Computed values

rhombohedral ScMgBi2 (R3m)
functional: r2SCAN+rVV10
reflectance at 450 nm: 45 %
reflectance at 550 nm: 47 %
reflectance at 633 nm: 47 %
reflectance at 650 nm: 46 %

tetragonal LaNiP (I41md)
functional: r²SCAN
reflectance at 450 nm: 39 %
reflectance at 550 nm: 45 %
reflectance at 633 nm: 48 %
reflectance at 650 nm: 48 %

tetragonal Zr4VFe5 (P4/mmm)
functional: r²SCAN
reflectance at 450 nm: 50 %
reflectance at 550 nm: 54 %
reflectance at 633 nm: 55 %
reflectance at 650 nm: 55 %

tetragonal SrLaRh5As2 (P4/mmm)
functional: r²SCAN
reflectance at 450 nm: 47 %
reflectance at 550 nm: 55 %
reflectance at 633 nm: 60 %
reflectance at 650 nm: 60 %

orthorhombic WCr5 (Cmmm)
functional: r²SCAN
reflectance at 450 nm: 57 %
reflectance at 550 nm: 59 %
reflectance at 633 nm: 57 %
reflectance at 650 nm: 57 %

hexagonal Hf5Ge3N (P63/mcm)
functional: r²SCAN
reflectance at 450 nm: 44 %
reflectance at 550 nm: 48 %
reflectance at 633 nm: 45 %
reflectance at 650 nm: 45 %

monoclinic V4W5Mo4 (C2/m)
functional: r²SCAN
reflectance at 450 nm: 57 %
reflectance at 550 nm: 56 %
reflectance at 633 nm: 59 %
reflectance at 650 nm: 59 %

rhombohedral FrRu2O8 (R-3m)
functional: r²SCAN
reflectance at 450 nm: 20 %
reflectance at 550 nm: 17 %
reflectance at 633 nm: 15 %
reflectance at 650 nm: 14 %

rhombohedral LaY2Cu2Ga2 (R-3m)
functional: r²SCAN
reflectance at 450 nm: 44 %
reflectance at 550 nm: 51 %
reflectance at 633 nm: 53 %
reflectance at 650 nm: 53 %

tetragonal HfPdGa2 (P4/mmm)
functional: r²SCAN
reflectance at 450 nm: 47 %
reflectance at 550 nm: 52 %
reflectance at 633 nm: 54 %
reflectance at 650 nm: 54 %

orthorhombic Ag4Au3Ga (Immm)
functional: r²SCAN
reflectance at 450 nm: 65 %
reflectance at 550 nm: 86 %
reflectance at 633 nm: 88 %
reflectance at 650 nm: 89 %

La4RhZn (F-43m)
functional: r²SCAN
reflectance at 450 nm: 54 %
reflectance at 550 nm: 66 %
reflectance at 633 nm: 69 %
reflectance at 650 nm: 69 %

Pd8GaTe2 (C2/m)
functional: r²SCAN
reflectance at 450 nm: 48 %
reflectance at 550 nm: 53 %
reflectance at 633 nm: 55 %
reflectance at 650 nm: 55 %

BaCaMg2Si2 (P-3m1)
functional: r²SCAN
reflectance at 450 nm: 47 %
reflectance at 550 nm: 45 %
reflectance at 633 nm: 48 %
reflectance at 650 nm: 47 %

orthorhombic Pd3Au4Bi (Immm)
functional: r²SCAN
reflectance at 450 nm: 52 %
reflectance at 550 nm: 55 %
reflectance at 633 nm: 60 %
reflectance at 650 nm: 61 %

Ti4RhGa3 (P4/mmm)
functional: r²SCAN
reflectance at 450 nm: 49 %
reflectance at 550 nm: 55 %
reflectance at 633 nm: 59 %
reflectance at 650 nm: 59 %